First-principles data

Task: estimate the r2SCAN result for Nb4GaSi (space group P4/mcc).
Answer: mean interband ε2 from 800 to 2500 nm 37

Q: What does r2SCAN give for Ge2LaSr (space group #26)?
A: The mean Bader basin volume (Sr) is 20.5 Å³, the mean Bader basin volume (La) is 27.5 Å³ and the mean Bader basin volume (Ge) is 31.3 Å³.

Q: What does r2SCAN give for AlGeV (space group #43)?
A: The field gradient Vzz (V) is -1.50 ×10²¹ V/m², the field gradient's asymmetry (V) is 0.27, the quadrupole coupling size (V) is 1.88 MHz, the highest NQR line (V) is 0.401 MHz, the field gradient Vzz (Al) is -2.27 ×10²¹ V/m² and the field gradient's asymmetry (Al) is 0.14.

Q: What does r2SCAN give for Rh2Sc5 (space group #72)?
A: The net magnetic moment is 0.08 μB per atom.

Q: What does r²SCAN shifted to the HSE06 gap give for CuInO6Te (space group #102)?
A: The refractive index at long wavelengths is 2.47, the electronic permittivity is 6.08, the refractive index at 589 nm is 3.03, the birefringence at long wavelengths is 0.031, the birefringence at 589 nm is 0.152 and the onset of direct absorption at 1 per μm is 2.27 eV.

Task: estimate the r2SCAN result for Na3O(OH) (space group Ima2).
Answer: electron density of states mass 0.43 m_e, effective density of conduction states at 300 K 7e+18 per cm³, distance to the next conduction band 3.62 eV, hole mass 5.5 m_e, hole density of states mass 20 m_e and effective density of valence states at 300 K 2.3e+21 per cm³

Task: estimate the r2SCAN result for BaNiSi3 (space group #63).
Answer: permittivity at 633 nm (ε1) -0.42 and permittivity at 633 nm (ε2) 17

Q: What does r²SCAN+rVV10 give for C13H11N3O5 (space group #4)?
A: The energy above hull is 370 meV/atom, the cohesive energy is 5.01 eV/atom and the density is 1.60 g/cm³.